Calculated properties

Formula, Space group, System, Method, Result, expt.
LaYFe4, F-43m, "double counting: fixed, kelvin: 600", "PBEsol+DMFT at 600 K with a fixed double counting, paramagnetic", "paramagnet's gap by DMFT 0.0 eV; mass enhancement by DMFT 3.2; electronic heat capacity coefficient γ by DMFT, per formula unit 120.4 mJ/(mol K²); paramagnet's largest lasting local moment along one axis by DMFT 1.6 μB; largest instantaneous local moment along one axis by DMFT 2.29 μB", -
FeAmO₃, #62, -, r2SCAN+U, largest atomic moment 5.43 μB; magnetisation 1.18 T; lead of parallel spins over the best other order -147 meV per magnetic atom, -
CsScO₂, #194, -, hybrid DFT (HSE06), formation energy -2.63 eV per atom, -
thallium metaniobate (TlNbO₃), #46, -, an optimally tuned hybrid (PBE-based), tuned share of exact exchange at short range 19.8 %; spread of the Wannier function that it's tuned on 1.29 Å², -
TmPt4Tl, F-43m, -, DFT (r2SCAN), formation energy -0.77 eV per atom, -
NaLa5S8, I-4, -, DFT (r2SCAN), magnetic moment 0.00 μB per atom, -
Cs₂Mn₂V₃O₁₁, #8, -, r2SCAN+U, magnetic moment 0.00 μB per atom, -
ordered AlAs₀.₅P₀.₅, #122, -, hybrid DFT (HSE06), formation energy -0.67 eV per atom, -
LaCrO3, Im-3, -, r2SCAN+U, largest atomic moment 2.34 μB; magnetisation 0.00 T; lead of parallel spins over the best other order -88 meV per magnetic atom, "LaCrO3 (Pnma): ordered moment 2.45 μB (for Cr, 4.2 K)"
WBr₂Cl₄, #12, -, HSEsol, theoretical least direct gap 2.20 eV; density 3.91 g/cm³; energy above competing phases 2 meV/atom, -
Rb2NaGdCl6, P4/mnc, -, r2SCAN+rVV10, formation energy -2.47 eV per atom, -
RbFeS₂, #5, -, r2SCAN+rVV10, largest atomic moment 3.45 μB; magnetisation 0.00 T; lead of parallel spins over the best other order -420 meV per magnetic atom, "RbFeS2 (C2/c): ordered moment 1.83 μB (for Fe, moment slightly tilted from chain axis)"